DFT results

formula, symmetry, system, theory, result
cristobalite-type boron phosphate, -, "+2.25% biaxial strain in the (001) plane, other dimensions held", r2SCAN meta-GGA, ΔE vs. the undeformed cell 2.718 meV/atom; mean in-plane stress (negative in compression) 2.509 GPa
orthorhombic IrSbTe, "Pca21, orthorhombic", -, PET-OMat-S+D3(BJ) (machine-learned potential), cell volume per atom 21.9 Å³ per atom